First-principles data

According to vdW-DF-cx, hexagonal Li₃Lu₃Zn₂Ag [#189] (remark: doubtful: it includes the strain energy of another functional's geometry) has a mixing enthalpy with respect to P-62m LiLuZn and P-62m LiLuAg of -3.563 meV atom⁻¹.